DFT results

According to GGA-PBE, a neutral Ga-on-As antisite in Ga2NAs (P3m1) (36-atom cell) has an average DOS within approximately ±0.4 eV of the Fermi level of 0.129 states/eV per atom.
At the GGA-PBEsol level, the hafnium zirconium titanium silicide HfZrTi₂Si₄ (Pm) shows an average DOS within approximately ±0.4 eV of the Fermi level of 0.374 states/eV per atom.
According to r²SCAN, Mg substituting for Au in Li2AuP (P63/mmc) (12.5% Mg) has an average DOS within approximately ±0.4 eV of the Fermi level of 0.101 states/eV per atom.
At the LAK level, the tungsten molybdenum carbide WMo₂C₃ (P6̄m2) shows an average DOS within approximately ±0.4 eV of the Fermi level of 0.183 states/eV per atom.
At the DFT-LDA level, antiperovskite Sc₃InC shows an average DOS within approximately ±0.4 eV of the Fermi level of 0.305 states/eV per atom.
According to GGA-PBE, zinc replacing palladium (ZnPd) (site 1 of 3) in palladium platinum germanide PdPtGe (Pm) (16.7% Zn) has an average DOS within approximately ±0.4 eV of the Fermi level of 0.190 states/eV per atom.
According to DFT-LDA, MoSn3S8 (R-3m) has an average DOS within approximately ±0.4 eV of the Fermi level of 0.510 states/eV per atom.
At the DFT-LDA level, MgAg₂Al intermetallic (Fm3̄m) shows an average DOS within approximately ±0.4 eV of the Fermi level of 0.243 states/eV per atom.